r2SCAN+SOC gives indium replacing titanium (InTi) (6-fold site) in epsilon-TiO (1 out of 18) a substitutional energy of 5.37 eV.
PET-OMat-S (machine-learned potential) gives platinum replacing palladium (PtPd) (4-fold site) in Pd3Te4 (space group I4_1/amd) (1 out of 12) a substitutional energy of 0.18 eV.